Simulation summary

With RPBE, we obtain for the (N_i–V_Ca) defect complex in orthorhombic CaSi in Cmcm (remark: not checked against measurements) a formation energy relative to the most stable N site in the extreme Ca-rich limit, where a native defect has zero formation energy of 2.45 eV, a formation energy relative to the most stable N site in the extreme Si-rich limit, where a native defect has zero formation energy of 0.22 eV and a defect formation energy relative to the lowest-energy N site, with chemical potentials halfway between their extremes of 1.33 eV.